Calculated properties

* Br–H bond scission in adsorbed HBr on Mo(321) with a Br precoverage of 7.2 × 10^14 cm⁻², surface cell area 1.11 nm²: harmonic transition-state theory on rev-vdW-DF2 (remark: this method missed its lab check on clean surfaces' barriers; any barrier to entering the layer is left out; the saddle is mainly another motion than the bond's breaking) log10 of the reaction probability per collision from the gas (300 °C, if the layer doesn't block it) -0.8
* the reaction Ru(cymene)(tmm)* → Ru(cyclo[C(CH(CH3)2)CHCHC(CH2)CHCH])(tmm)* + H* on Ru(0001) precovered with 3.8 NH per nm², 1.59 nm² cell, cymene: p-cymene, tmm: trimethylenemethane: harmonic transition-state theory on r²SCAN+rVV10//rev-vdW-DF2 (remark: the same calculation in rev-vdW-DF2 missed its lab check on clean surfaces' barriers; any barrier to entering the layer is left out; may be too fast, as any rise to the separated fragments isn't counted) log10 of the reaction probability per collision from the gas (300 °C, if the layer doesn't block it) 0.0
* the reaction Ir(EtCp)(cod)* → Ir(cyclo[CH2CH2CHCHCH2CHCHCH])(EtCp)* + H* on Ir(100), cod: 1,5-cyclooctadiene: harmonic transition-state theory on RPBE//rev-vdW-DF2 log10 of the reaction probability per collision from the gas (300 °C) -12.2